HSE06@PBE gives ordered GaSe0.5S0.5 in C2/m a computed E_gap of 1.96 eV.

r²SCAN predicts that the Nb2 O5 (010) surface in Pmmn (t_film = 13.0 Å) has an E_vac − E_CBM of 4.36 eV. In the lab, Nb2 O5 (phase not stated) shows an electron affinity of 4.33 eV.

LDA predicts that Si7Ge in P-43m has a cell volume per atom of 19.8 Å^3/atom.

WC predicts that La_i⁰ in In9 La2 Mg1 in P-3m1 (36-site supercell) has an average DOS within approximately ±0.4 eV of the Fermi level of 0.509 states/eV per atom.

PET-OMat-S+D3(BJ) (machine-learned potential) gives a 2D form of As1 Br1 Cd2 in R3m (layer count 2) a cleaving energy of 0.29 J/m^2.

HSE06 predicts that Ge3 Hf1 N8 Si1 Sn1 in Pm (remark: doubtful: it includes the strain energy of another functional's geometry) has an E_mix (ref. Sn2Ge3SiN8 and Hf2Ge3SiN8, both Pm) of 3.114 meV atom⁻¹.

LAK gives a 2D form of B1 P1 in P-6m2 (1 monolayer) an E_vac − E_CBM of 4.15 eV.

PW91 predicts that the B6 La1 (111) surface in Pm-3m (t_film = 11.9 Å) (remark: doubtful: it includes the strain energy of another functional's geometry) has a γ_surf of 1.53 J/m^2.